Calculated properties

With WC, we obtain for Sc substituting for Ba in Ba3W2O9 (space group R-3c) (1 in 6) (remark: doubtful: it includes the strain energy of another functional's geometry) a substitutional energy of 2.7 eV.
In the lab, undoped MgTe (β, wurtzite, P63mc) shows a band gap of 3.49 eV (direct). With r2SCANh, we obtain for Sn substituting for Mg in wurtzite MgTe (space group P63mc) (1 in 24) a theoretical width of the largest electronic gap close to EF of 2.480 eV and a theoretical occupied-unoccupied gap of 2.480 eV.
With DFT (PBEsol), we obtain for a neutral Cd vacancy (Vac_Cd) in a sheet of VCdI4 (36-atom cell) a work function φ of 5.0 eV.
Calculations on neutral antisite Al on the Ag sublattice (AlAg) in Mg3Ag2Al7 (space group R-3m) (48-atom cell) with DFT (PBEsol) yield a density of states within about 0.4 eV of the Fermi energy of 0.356 states/eV per atom.